Computed values

formula; system; functional; remark; result
H-covered 4H-SiC(0001) surface with steps one bilayer high; "reaction SiH4(g) + H* → SiH3* + H2(g) (exchange with a surface group; the molecule's Si atom gives one of its own H atoms to the leaving group, and takes the surface's) at a surface C atom at a step's edge, 2.62 nm² supercell"; RPBE//r2SCAN+rVV10; not checked against measurements; "adsorption energy before reaction (negative if bound) 0.10 eV; reaction energy (from the separated reactants to the separated products) 0.85 eV; reaction energy (from the separated reactants to the adsorbed products, before desorption) 0.85 eV; desorption energy of the gaseous product 0.00 eV"
aqueous-phase silicon–germanium bond oxidation of Si(OSiH₃)₂(GeH₃)-GeH₃ (a model cluster for SiGe covered by its native oxide) with H₂O₂ as the oxidant; 3 additional explicit water molecules, 1 M etchant, stepwise oxidation; ωB97M-V/C-PCM//B3LYP-D4; "this method missed its lab check; the change with temperature is unreliable; ωB97M-V's barriers for Ge and SiGe are far above those from measured etch rates"; log10 of the Eyring rate per bond in s⁻¹ (80 °C, 1 mol/L of etchant) -5.5
a single Pt adatom on Ti(0001); unreacted with the surface; r2SCAN+rVV10; "this method missed its lab check; the slab's magnetism may be an artefact"; binding energy against the free atom (positive if bound) 7.20 eV
wurtzite aluminum nitride; Al-site C, charge +1, atom: C with 4 N at 1.57 to 1.59 Å, part of the defect; PBEsol ΔSCF on r2SCAN geometries; such values missed their lab check; core-level C 1s binding-energy shift (relative to C on N's site at charge -1) 9.01 eV